First-principles data

Formula, Symmetry, Functional, Remark, Formation energy from the elements [eV atom⁻¹], experimental value
ordered Hf0.5Zr0.5O2, No. 166, r²SCAN, doubtful: it includes the strain energy of another functional's geometry, -3.70, -
IrNiPd2Si4, No. 6, LDA, -, -0.66, -
Mn2SeTe, R-3m, PBEsol, -, -0.13, -
ordered In0.125Al0.875N, No. 8, LDA, doubtful: it includes the strain energy of another functional's geometry, -1.55, -
BGaP2, No. 115, PBE, -, -0.21, -
N8Pb3Si3, No. 6, PBEsol, doubtful: it includes the strain energy of another functional's geometry, 0.05, -
1T-S2Sn, -, PBE+D3(BJ), -, -0.53, formation enthalpy = -153.6 kJ/mol (298 K)
AgAuI2, No. 160, PET-OMat-S (machine-learned potential), -, -0.21, -